Simulation summary

* KCuCl2 [R-3m]: DFT (PBEsol) lowest optical-branch frequency at the BZ center (negative for an imaginary mode) 85.26 cm-1, average high-frequency dielectric constant 2.319, orientationally averaged refractive index in the long-wavelength limit 1.523, birefringence n∥ − n⊥ relative to the optic axis 0.146
* ordered Mo0.5W0.5S3 [C2/m, #12]: HISS compression modulus 93 GPa